PBEsol predicts that S replacing O in davemaoite (monocalcium silicate) (Pm-3m, #221) (1 of 24 replaced) has a calculated largest Eg near the Fermi energy of 2.646 eV and a calculated highest occupied to lowest unoccupied eigenvalue gap of 2.646 eV.

revTPSS predicts that a neutral Al vacancy (site 2 of 3) in In2GaAl3P6 (P3m1) (36-atom cell) (remark: doubtful: the moment doesn't fit the electron count, so bands are partly filled on this k-mesh) has a net spin magnetisation per cell of 1.75 μ_B and a maximum site-projected spin moment of 0.225 μ_B.